With ωB97M-V//ωB97X-D3(BJ), we obtain for bond cleavage in gaseous CClI⁻ yielding CCl⁻ and a neutral I atom (remark: not checked against measurements) a D(0 K) of 2.59 eV.